Task: estimate the rev-vdW-DF2 result for the AbC AbC-stacked HfSSe/ZrS2 heterobilayer with HfSSe on top, ordered Se-Hf-S from the bottom (stacking listed bottom to top, anions in uppercase, layers strained to a common in-plane lattice constant) (remark: not checked against measurements).
Answer: Δφ (electrostatic potential in vacuum, above minus below) 50.1 mV, wavenumber of the rigid-layer shear mode 19.3 1/cm and rigid-layer breathing mode frequency 36.3 1/cm